Computed values

formula & case & theory & remark & quadrupole coupling C_Q of ⁶⁷Zn [MHz] & field-gradient asymmetry η \\
\hline
amorphous InGaZnO4 quenched at 270 K/ps & Zn atom (bonded to 4 O; 3.55 Å from the defect) at an O vacancy holding two H (charge +2; as one H on metal and a hydroxyl; the missing O was bonded to 2 In and 1 Ga; nearest metals Ga at 1.8 Å, In at 2.4 Å, Zn at 2.9 Å, In at 3.0 Å and In at 3.7 Å) & r²SCAN & such values missed their lab check; a learned potential made the glass & 28.5 & 0.52 \\